Simulation summary

At the DFT (r2SCAN) level, CsPtTe (Pnma) shows a bulk modulus of 20 GPa.
At the DFT (r2SCAN) level, ZnBeO2 (Pna2_1) shows a bulk modulus of 183 GPa.